DFT results

tetragonal Ga<sub>4</sub>N<sub>2</sub>AsSb [No. 115], Ga<sub>As</sub><sup>0</sup>, supercell of 32 atoms by r²SCAN+SOC (remark: doubtful) → electronic density of states near the Fermi level (within about 0.4 eV) 0.212 states/eV per atom